Task: estimate the r2SCAN ΔSCF result for a vacancy–hafnium defect pair (V_O–Hf_La) in A-lanthana (charge +3, on the O site with 4 La at 2.37 to 2.45 Å, atom: O with 1 Hf at 2.15 Å and 4 La at 2.64 to 2.83 Å, 2.2 Å from the defect) (remark: such values missed their lab check).
Answer: ΔEB(O 1s) relative to the same site in the perfect lattice 0.69 eV, O 1s core-level binding energy shift relative to the average over O sites in the perfect crystal 0.43 eV, O 1s BE shift due to initial-state effects, relative to the same lattice site in the pristine bulk 0.54 eV and final-state term of the O 1s CLS (referenced to the equivalent site in the defect-free bulk) 0.15 eV

Q: What does PBEsol ΔSCF on HSE06 geometries give for an O atom (bonded to 3 Al at 1.82 to 1.88 Å; 4.3 Å from the defect's centre; 4.4 Å into the amorphous Al2O3 from the interface at the N face (000-1) of GaN) at interstitial H (charge +1; 2.6 Å into the amorphous Al2O3 from the interface at the Ga face (0001) of GaN) in a stack of Al2O3 on GaN(0001) (remark: atoms' shifts narrowly missed their lab check; one small model of the interface; the glass has partly ordered)?
A: The O 1s chemical shift from the average binding energy in the bulk-like region of the amorphous Al₂O₃ in the absence of the defect is 0.25 eV, the initial-state O 1s CLS vs. the mean line of the defect-free a-Al₂O₃ interior is 0.39 eV and the O 1s CLS, screening part (ref. mean line inside defect-free a-Al₂O₃) is -0.14 eV.

Task: estimate the PBEsol ΔSCF on HSE06 geometries result for an O atom (bonded to 3 Al at 1.88 to 1.95 Å and 1 Zn at 2.22 Å; 5.1 Å from the defect's centre; 0.6 Å into the amorphous Al2O3 from the interface) at an O vacancy (charge 0; 1.0 Å into the amorphous InGaZn4O7 from the interface) in a stack of bilayer of a-Al₂O₃ on top of a-InGaZn₄O₇ (remark: atoms' shifts narrowly missed their lab check; one small model of the interface; includes a wider rearrangement of the stack; atoms move off their sites).
Answer: O 1s binding energy shift with respect to the same atom without the defect 1.22 eV, O 1s initial-state shift referenced to the same atom without the defect 1.42 eV and final-state contribution to the O 1s core-level shift relative to the same atom without the defect -0.20 eV

Q: What does PBEsol ΔSCF on r2SCAN geometries give for a germanium–germanium defect pair (Ge_Zr–Ge_Zr) in monoclinic zirconium dioxide (charge -2, atom: O with 1 Ge at 1.86 Å and 2 Zr at 2.20 to 2.24 Å, 1.9 Å from the defect) (remark: such values missed their lab check)?
A: The ΔEB(O 1s) relative to the same site in the perfect lattice is -0.51 eV and the O 1s core-level binding energy shift relative to the average over O sites in the perfect crystal is -0.29 eV.

Task: estimate the LAK ΔSCF on r2SCAN geometries result for an O atom (bonded to 1 Si at 1.61 Å and 1 Ti at 1.89 Å with an angle of 116°; 4.2 Å from the defect's centre; 1.9 Å into the amorphous SiO2 from the electrode's outer plane) at La on Si's site (2.9 Å into the amorphous SiO2 from the electrode's outer plane) in a stack of TiN(001)–amorphous SiO₂–TiN(001) junction with O added at an areal density of 1.7 nm⁻² (remark: atoms' shifts narrowly missed their lab check; one small model of the interface; atoms move off their sites; the shift's zero is unsure by a few tenths of an eV).
Answer: O 1s core-level shift (CLS) referenced to the average binding energy 3 to 5.5 Å from the metal in amorphous SiO₂ with the defect absent -2.63 eV

Q: What does r2SCAN ΔSCF on r2SCAN+rVV10 geometries give for an O atom (in O2; bonded to O, and to Ge of the surface; one of 2 alike) of reacted O2 (inserted into a surface Ge-Ge bond) on H–Ge(100)(2×1) with one Ge–H bond per dimer atom (coverage 0.78 per nm²) (remark: not checked against measurements; other products may be lower; less sure, as electrons probably drifted into a level that the hole pulls down)?
A: The O 1s core-level shift with respect to O bound to 2 H atoms in gaseous H₂O is -4.02 eV and the final-state contribution to the O 1s core-level shift relative to O bonded to 2 H in gas-phase H₂O is -5.02 eV.

Task: estimate the LAK ΔSCF on r2SCAN geometries result for an O atom (neighbours Ga at 1.86 Å (which has 4 O), Ga at 1.89 Å (3 O), In at 2.13 Å (6 O); 2.42 Å from the defect) at an O vacancy holding one H (charge -1; as H on metal; the missing O was bonded to 1 In and 2 Ga; nearest metals Ga at 1.4 Å, Ga at 1.6 Å, In at 2.4 Å, Ga at 2.9 Å and Ga at 3.4 Å) in a-InGaO (In:Ga = 1:5) (remark: not checked against measurements; a learned potential made the glass; metals trap two of the electrons, and in HSE06 such forms are almost never as stable as charge +1; without the cell's charged background, about 0.2 eV higher per unit of positive charge).
Answer: O 1s chemical shift in binding energy, referenced to the average of all O sites in the defect-free film -0.75 eV

Q: What does LAK ΔSCF on r2SCAN geometries give for an O atom (of a hydroxyl; neighbours In at 2.15 Å (which has 5 O), In at 2.17 Å (5 O), In at 2.52 Å (6 O); H at 0.989 Å; 0.99 Å from the defect) at an O vacancy holding two H (charge +2; as one H on metal and a hydroxyl; the missing O was bonded to 4 In; nearest metals In at 2.0 Å, In at 2.3 Å, In at 2.4 Å, In at 2.9 Å and In at 4.0 Å) in am-In₂O₃ (remark: a learned potential made the glass; without the cell's charged background, about 0.2 eV higher per unit of positive charge)?
A: The O 1s chemical shift in binding energy, referenced to the average of all O sites in the defect-free film is 1.63 eV.

Q: What does HSE06 ΔSCF on r2SCAN+rVV10 geometries give for an O atom (in a molecule with no bond to the surface; bonded to H and S; donating an H bond to O) of intact adsorbed MeSO3H on amorphous HfO2 with 6.7 OH per nm² (coverage 0.84 per nm²) (remark: not checked against measurements; one small patch, and a learned potential made the glass; at best metastable, as a reacted form is lower)?
A: The core-level O 1s binding-energy shift (relative to O bonded to H and S in gaseous MeSO3H) is -2.60 eV.

Task: estimate the PBEsol ΔSCF on HSE06 geometries result for an O atom (bonded to 3 Ga at 1.86 to 2.05 Å; 2.1 Å from the defect's centre; 1.6 Å into the β-Ga2O3 from the interface) at an O vacancy (charge +2; 3.1 Å into the β-Ga2O3 from the interface) in a stack of amorphous-Al₂O₃/β-Ga₂O₃(2̄01) stack (remark: atoms' shifts narrowly missed their lab check; one small model of the interface; the glass has partly ordered).
Answer: O 1s core-level shift relative to the mean line in defect-free β-Ga₂O₃ 0.70 eV, initial-state part of the O 1s shift (relative to the mean line inside the β-Ga2O3 without the defect) 0.66 eV and final-state (screening) part of the O 1s shift (relative to the mean line inside the β-Ga2O3 without the defect) 0.04 eV

Task: estimate the PBEsol ΔSCF on HSE06 geometries result for an O atom (bonded to 2 Si at 1.61 to 1.62 Å with an angle of 124°; 3.4 Å from the defect's centre; 5.8 Å into the amorphous SiO2 from the interface) at an O vacancy (charge 0; 2.5 Å into the amorphous SiO2 from the interface) in a stack of Si(111) with an overlayer of SiO₂ (remark: atoms' shifts narrowly missed their lab check; one small model of the interface).
Answer: O 1s chemical shift from the average binding energy in the bulk-like region of the amorphous SiO₂ in the absence of the defect -0.22 eV, initial-state O 1s CLS vs. the mean line of the defect-free a-SiO₂ interior -0.14 eV and O 1s CLS, screening part (ref. mean line inside defect-free a-SiO₂) -0.08 eV

Q: What does HSE06 ΔSCF on r2SCAN geometries give for an O atom (neighbours In at 2.08 Å (which has 5 O), In at 2.22 Å (5 O), In at 2.25 Å (5 O), In at 2.36 Å (6 O)) in amorphous In-Ga-Zn-O (In:Ga:Zn = 10:1:1) (defect-free, quenched sample 5) (remark: not checked against measurements; a learned potential made the glass)?
A: The O 1s chemical shift in binding energy, referenced to the average of all O sites in the defect-free film is 0.23 eV.